Crystal & Space group & Case & Method & Result \\
\hline
MgK$_2$SiSe$_4$ & I$\bar{4}$2m, No. 121 & - & HSE & theoretical band gap 2.10 eV \\
HfZrN$_2$O & I4mm, No. 107 & lattice fixed to that of HfTiN$_2$O & GGA-PBEsol & theoretical smallest direct gap 1.905 eV \\